Simulation summary

compound, symmetry, system, theory, E_vac − EF [eV]
GaPd2Ca2 (010), C2/c, thickness t = 11.3 Å, hybrid DFT (HSE06), 3.23
Al4Pt2RhRu (110), P4mm, thickness t = 10.9 Å, hybrid DFT (HSE06), 4.84
Co9Nb2Ta, -, "(0001) thin film, film thickness ~12 Å, plane indexed on the ordered lattice, Ir replacing the outermost Co atoms", DFT-PBEsol, 5.24
Ag5Au7 (010), C2/m, thickness t = 8.6 Å, BEEF-vdW, 4.94